Calculations on the β-AlGaO3/β-Ga2O3 heterojunction (substrate: β-AlGaO3(−201)) with a dielectric-dependent hybrid + spin-orbit coupling yield an electron barrier from the first layer into the second of -0.870 eV, a calculated first layer's gap of 6.335 eV and a calculated second layer's gap of 5.244 eV.

Calculations on the KLaTe2 (0001)/rhombohedral InSe (0001) interface with r2SCAN+rVV10 yield a work of separation of 0.20 J/m², a shortest distance across of 3.18 Å and an interface dipole of -1.60 eV.

Calculations on the Ti3AlC2 (0001)/Nb2O5 (100) interface with r2SCAN+rVV10 (remark: this method failed a lab check: work of separation) yield a work of separation of 4.50 J/m².

With r2SCAN+rVV10 with HSE06 band edges, we obtain for P-31m Ta2N(10-10) on Pnma Sb2S3(100) (remark: this method failed a lab check: a barrier's change between two metals on one substrate) an electron barrier of 1.04 eV and a hole barrier of 0.74 eV.

Calculations on the ZrNi2Si2/β-Ga2O3 (001) interface with DFT (r2SCAN) yield an interface energy of 0.50 J/m².

Calculations on the YRh5/AlN (000-1) interface with r2SCAN with HSE06 band edges (remark: this method failed its lab check) yield an electron barrier of 2.23 eV and a hole barrier of 3.37 eV.

Calculations on a film of NiAl (110) on ZnO (11−20) with r2SCAN+rVV10 (remark: this method failed its lab check) yield a work of separation of 1.69 J/m², a work of adhesion (at most twice the metal's surface energy) of 1.69 J/m² and a contact angle of 99 degrees.

Calculations on the In0.375Al0.25Ga0.375As0.875Sb0.125/In0.4375Ga0.5625As0.6875Sb0.3125 heterojunction (substrate: InP(001)) with HSE06 + spin-orbit coupling yield an electron barrier from the first layer into the second of -0.117 eV, a hole barrier from the first layer into the second of -0.344 eV, a calculated first layer's gap of 0.861 eV and a calculated second layer's gap of 0.401 eV.

With r2SCAN with HSE06 band edges, we obtain for the Mo5Si3/Si (111) interface, with segregated Be (remark: this method failed its lab check) an electron barrier of 0.68 eV and a hole barrier of 0.43 eV.

Calculations on crystalline IrOs/a-Al2O3 with DFT (r2SCAN) (remark: a learned potential made the glass; this method failed its lab check) yield an effective work function of 5.137 eV.

With DFT (r2SCAN), we obtain for amorphous Hf0.7Ga0.3O1.85 on monolayer MoS2 (remark: a learned potential made the glass; this method failed its lab check) an insulator density of 7.637 g/cm³ and an insulator's optical permittivity of 3.803.

With r2SCAN+rVV10, we obtain for I4/mcm Hf2Ge(101) on I4/mmm Ba4Sb2O(001) a shortest distance across of 3.01 Å and an interface dipole of 1.02 eV.

Calculations on the Ni3Se2 (10-11)/hexagonal CdS (10-10) interface with r2SCAN+rVV10 (remark: this method failed a lab check: work of separation) yield a work of separation of 0.80 J/m².

Calculations on MoP (10-10) deposited on Si2CN4 (100) with r2SCAN+rVV10 with HSE06 band edges (remark: this method failed a lab check: a barrier's change between two metals on one substrate) yield an electron barrier of 3.26 eV and a hole barrier of 2.51 eV.

Calculations on oxygen interstitial at the NiSi0.5Ge0.5(10-1)/Si0.5Ge0.5(111) interface (at a coverage of 1.88 × 10¹⁴ atoms cm⁻²) with hybrid DFT (HSE06) (remark: another sort of site lies lower; an idealized interface; the same calculation in r2SCAN failed its lab check) yield an energy relative to the main interface site (as an interstitial, in the interior of Si0.5Ge0.5) of 0.55 eV, an energy relative to the main interface site (as an interstitial, in the interface) of 0.00 eV and an energy relative to the main interface site (as an interstitial, in the interior of NiSi0.5Ge0.5) of 3.52 eV.

Calculations on the HoMg (100)/NdSe (100) interface with r2SCAN+rVV10 yield a work of separation of 1.31 J/m², a shortest distance across of 2.78 Å and a contact potential of 0.40 eV.